Computed values

La3Pb (Pm-3m) was studied in r2SCAN, where its work of adhesion to Mg(0001) by r2SCAN equals 1.21 J/m², its energy of the interface with Mg(0001) by r2SCAN equals 0.15 J/m² and its wetting ratio with Mg(0001) by r2SCAN equals 0.993.
YMgGa (P-62m) was studied in r2SCAN, where its work of adhesion to Mg(0001) by r2SCAN equals 1.54 J/m² and its wetting ratio with Mg(0001) by r2SCAN equals 1.26.
Within r2SCAN, PrRu2Si2 (I4/mmm) is found to have a work of adhesion to Mg(0001) by r2SCAN of 1.81 J/m² and a wetting ratio with Mg(0001) by r2SCAN of 1.485.
YMgIn2 (I-42m) (partner: Mg(0001), face: (1 0 1)) was studied in r2SCAN, where its work of adhesion to Mg(0001) by r2SCAN equals 1.05 J/m², its wetting ratio with Mg(0001) by r2SCAN equals 0.86 and its energy of the interface with Mg(0001) by r2SCAN equals 0.38 J/m².
Sc6Sn2O (Fm-3m) (partner: Mg(0001)) was studied in r2SCAN, where its work of adhesion to Mg(0001) by r2SCAN equals 1.60 J/m² and its wetting ratio with Mg(0001) by r2SCAN equals 1.311.
HfPd2Al5 (I4/mmm) was studied in r2SCAN, where its work of adhesion to Mg(0001) by r2SCAN equals 1.72 J/m², its energy of the interface with Mg(0001) by r2SCAN equals 0.40 J/m² and its wetting ratio with Mg(0001) by r2SCAN equals 1.411.
Within r2SCAN, sphalerite zinc selenide is found to have a work of adhesion to Mg(0001) by r2SCAN of 0.53 J/m², an energy of the interface with Mg(0001) by r2SCAN of 0.51 J/m² and a wetting ratio with Mg(0001) by r2SCAN of 0.434.
zinc-blende InAs (F-43m) was studied in r2SCAN, where its work of adhesion to Mg(0001) by r2SCAN equals 0.84 J/m², its energy of the interface with Mg(0001) by r2SCAN equals 0.35 J/m² and its wetting ratio with Mg(0001) by r2SCAN equals 0.684.